According to r2SCAN, the carbon-carbon pair (Cᵢ–C_Si) in 4H-SiC (4H polytype, charge +1, Cs symmetry, local vibrational mode: the 3rd highest of 7) has an isotope shift of the harmonic wavenumber (¹³C in place of ¹²C at both of the defect's C) of -22.8 cm-1.

At the r2SCAN level, the oxygen-carbon pair (O_N–C_Si) in β-Si₃N₄ (No. 176) (charge -2, C1 symmetry, local vibrational mode: the 2nd highest of 2 found about its light atoms, in a phonon gap) (remark: its lab check passed, but had no case like this; may lie within the host's longitudinal optical band) shows an isotope shift of the harmonic wavenumber (¹³C in place of ¹²C at the defect's C) of -7.6 cm-1.

According to r2SCAN, the nitrogen-nitrogen pair (N_O–N_O) in monoclinic ZrO₂ (charge +4, at a 3-fold site of O, C1 symmetry, local vibrational mode: the only one, mainly a stretch of N-N) (remark: its lab check passed, but had no case like this) has an isotope shift of the harmonic wavenumber (¹⁵N in place of ¹⁴N at both of the defect's N) of -76.5 cm-1.

According to r2SCAN, the zinc-boron pair (Zn_Ga–B_Ga) in wurtzite GaN (charge -1, C1 symmetry, local vibrational mode: the 5th highest of 8, mainly a stretch of N-B, in a phonon gap) (remark: its lab check passed, but had no case like this) has an isotope shift of the harmonic wavenumber (¹⁰B in place of ¹¹B at the defect's B) of 7.2 cm-1 and an isotope shift of the harmonic wavenumber (¹⁵N in place of ¹⁴N at an N 1.70 Å from the defect's B) of -6.6 cm-1.

According to r2SCAN, the hydrogen-germanium pair (Hᵢ–Ge_Si) in diamond cubic Si (charge +1, nearly C3v symmetry, local vibrational mode: the only one, an asymmetric Si-H-Ge stretch) (remark: the structure may be metastable in r2SCAN; rough, as the stretch pulls hard on its neighbours) has an isotope shift of the harmonic wavenumber (D in place of the defect's H) of -611.0 cm-1 and a harmonic H/D wavenumber ratio (D in place of the defect's H) of 1.406.

According to r2SCAN, the oxygen-oxygen pair (Oᵢ–Oᵢ) in bixbyite In₂O₃ (No. 206) (charge 0, C1 symmetry, local vibrational mode: the highest of 2, mainly a stretch of O-O) (remark: its lab check passed, but had no case like this) has an isotope shift of the harmonic wavenumber (¹⁸O in place of ¹⁶O at both of the defect's O) of -24.8 cm-1 and an isotope shift of the harmonic wavenumber (¹⁸O in place of ¹⁶O at an O 1.49 Å from the defect's O) of -26.6 cm-1.

At the r2SCAN level, the carbon-boron pair (C_Si–B_Si) in alpha-quartz SiO₂ (No. 154) (charge 0, C1 symmetry, local vibrational mode: the 2nd highest of 6) (remark: its lab check passed, but had no case like this) shows an isotope shift of the harmonic wavenumber (¹⁰B in place of ¹¹B at the defect's B) of 37.7 cm-1.

At the r2SCAN level, the nitrogen-silicon pair (Nᵢ–Si_Hf) in baddeleyite-type HfO₂ (charge +3, C1 symmetry, local vibrational mode: the 4th highest of 4) (remark: its lab check passed, but had no case like this; may lie within the host's longitudinal optical band) shows an isotope shift of the harmonic wavenumber (¹⁵N in place of ¹⁴N at the defect's N) of -1.7 cm-1.

At the r2SCAN level, an oxygen substitutional in diamond-cubic Ge (at the measured lattice, charge 0, C2v symmetry, local vibrational mode: the highest of 2, an asymmetric Ge-O-Ge stretch) (remark: a nearby empty level may soften the modes too much) shows an isotope shift of the harmonic wavenumber (¹⁸O in place of ¹⁶O at the defect's O) of -32.4 cm-1.

At the r2SCAN level, the titanium-carbon pair (Ti_Mo–C_S) in molybdenite (MoS₂) (No. 194) (2H polytype, at the measured lattice, charge -1, Cs symmetry, local vibrational mode: the 3rd highest of 3) (remark: may lie within the host's longitudinal optical band) shows an isotope shift of the harmonic wavenumber (¹³C in place of ¹²C at the defect's C) of -10.4 cm-1 and an isotope shift of the harmonic wavenumber (⁴⁶Ti in place of ⁴⁸Ti at a Ti 2.04 Å from the defect's C) of 1.7 cm-1.

At the r2SCAN level, interstitial H next to interstitial O in α-Al2O3 (R-3c) (charge -1, C1 symmetry, local vibrational mode: the 2nd highest of 5, a bend or wag of H across its bond to O) shows an isotope shift of the harmonic wavenumber (¹⁸O in place of ¹⁶O at an O 0.99 Å from the defect's H) of -2.4 cm-1.

At the r2SCAN level, the hydrogen-yttrium pair (Hᵢ–Y_Zr) in ordered Hf₀.₅Zr₀.₅O₂ (No. 7) (polar orthorhombic phase, Hf and Zr in alternate (001) planes, charge -2, C1 symmetry, local vibrational mode: the highest of 3) shows an isotope shift of the harmonic wavenumber (D in place of the defect's H) of -415.1 cm-1 and a harmonic H/D wavenumber ratio (D in place of the defect's H) of 1.397.